Computed values

F(i)-C(O) in alpha-quartz silicon dioxide (charge +1) was studied in r2SCAN (remark: such values missed their lab check), where its initial-state O 1s core-level binding-energy shift relative to the perfect crystal (single atom 3.1 Å from the defect center, highest value among 3 inequivalent sites at that distance) equals 1.37 eV, its initial-state ΔBE(O 1s) vs. defect-free crystal (single atom at r = 3.2 Å from defect center) equals 1.39 eV and its initial-state ΔBE(O 1s) vs. defect-free crystal (single atom at r = 3.4 Å from defect center) equals 1.27 eV.

Ga on Zr's site next to a vacancy of O in monoclinic ZrO2 (P21/c) (charge -1, on the O site with 3 Zr at 2.05 to 2.16 Å) was studied in r2SCAN (remark: such values missed their lab check), where its initial-state ΔBE(O 1s) vs. defect-free crystal (single atom at r = 2.3 Å from defect center) equals -0.16 eV, its initial-state O 1s BE shift vs. pristine bulk (one atom at 2.4 Å from the defect center, lower-valued of 2 distinct environments there) equals -0.37 eV, its initial-state O 1s core-level binding energy shift relative to the pristine crystal for an atom 2.4 Å from the defect center (higher value of 2 inequivalent site types at that distance) equals -0.17 eV, its initial-state ΔBE(O 1s) vs. defect-free crystal (single atom at r = 2.7 Å from defect center) equals 0.04 eV, its initial-state ΔBE(O 1s) vs. defect-free crystal (single atom at r = 2.9 Å from defect center) equals -0.51 eV and its initial-state O 1s BE shift vs. pristine bulk (one atom at 3.0 Å from the defect center, lower-valued of 2 distinct environments there) equals 0.00 eV.

Within r2SCAN, the point defect Li(Hf) in monoclinic hafnia (charge -3) (remark: such values missed their lab check) is found to have an initial-state ΔBE(O 1s) vs. defect-free crystal (single atom at r = 1.9 Å from defect center) of -1.28 eV, an initial-state ΔBE(O 1s) vs. defect-free crystal (single atom at r = 2.0 Å from defect center) of -1.34 eV, an initial-state ΔBE(O 1s) vs. defect-free crystal (single atom at r = 2.2 Å from defect center) of -1.19 eV, an initial-state ΔBE(O 1s) vs. defect-free crystal (single atom at r = 2.3 Å from defect center) of -1.20 eV, an initial-state ΔBE(O 1s) vs. defect-free crystal (single atom at r = 2.4 Å from defect center) of -1.04 eV and an initial-state ΔBE(O 1s) vs. defect-free crystal (single atom at r = 2.5 Å from defect center) of -1.25 eV.

Au on Hf's site in HfZrO4 (Pc) (polar orthorhombic phase, Hf and Zr in alternate (001) planes, charge +1) was studied in r2SCAN (remark: such values missed their lab check), where its initial-state ΔBE(O 1s) vs. defect-free crystal (single atom at r = 3.3 Å from defect center) equals 0.18 eV, its initial-state ΔBE(O 1s) vs. defect-free crystal (single atom at r = 3.6 Å from defect center) equals 0.14 eV and its initial-state ΔBE(O 1s) vs. defect-free crystal (single atom at r = 4.5 Å from defect center) equals 0.29 eV.

Within r2SCAN, Sn(Ga)-Al(Ga) in IGZO (P2/m) (Ga and Zn ordered in rows, charge +1) (remark: such values missed their lab check) is found to have an initial-state ΔBE(O 1s) vs. defect-free crystal (single atom at r = 3.3 Å from defect center) of 0.03 eV and an initial-state ΔBE(O 1s) vs. defect-free crystal (single atom at r = 3.5 Å from defect center) of 0.78 eV.

The point defect Si(Al) in alpha-aluminum oxide (R-3c) (charge -1) was studied in r2SCAN (remark: such values missed their lab check), where its initial-state O 1s core-level binding-energy shift relative to the perfect crystal, averaged over 3 atoms 1.7 Å from the defect center equals 0.57 eV, its initial-state O 1s core-level binding-energy shift relative to the perfect crystal, averaged over 3 atoms 2.6 Å from the defect center equals -1.53 eV, its initial-state O 1s core-level binding-energy shift relative to the perfect crystal, averaged over 3 atoms 3.1 Å from the defect center equals -0.59 eV and its initial-state ΔBE(O 1s) vs. defect-free crystal (single atom at r = 4.5 Å from defect center) equals -0.69 eV.

Within r2SCAN, H(i)-Ga(In) in cubic indium(III) oxide (charge +1, on the In site with 6 O at 2.13 to 2.23 Å) (remark: such values missed their lab check) is found to have an initial-state O 1s core-level binding-energy shift relative to the perfect crystal, averaged over 2 atoms 3.7 Å from the defect center of 0.28 eV and an initial-state ΔBE(O 1s) vs. defect-free crystal (single atom at r = 3.8 Å from defect center) of 0.41 eV.

The point defect Se(O) in zinc(II) oxide (charge +2) was studied in r2SCAN (remark: such values missed their lab check), where its initial-state ΔBE(O 1s) vs. defect-free crystal (single atom at r = 1.9 Å from defect center) equals 2.37 eV, its initial-state ΔBE(O 1s) vs. defect-free crystal (single atom at r = 3.1 Å from defect center) equals 0.67 eV, its initial-state ΔBE(O 1s) vs. defect-free crystal (single atom at r = 3.2 Å from defect center) equals 0.66 eV, its initial-state O 1s core-level binding-energy shift relative to the perfect crystal, averaged over 2 atoms 3.3 Å from the defect center equals 0.75 eV, its initial-state O 1s core-level binding-energy shift relative to the perfect crystal, averaged over 2 atoms 3.4 Å from the defect center equals 0.68 eV and its initial-state O 1s core-level binding-energy shift relative to the perfect crystal, averaged over 2 atoms 3.5 Å from the defect center equals 0.79 eV.